rhombohedral Lu₆UO₁₂
functional: r²SCAN
calculated energy gap: 1.83 eV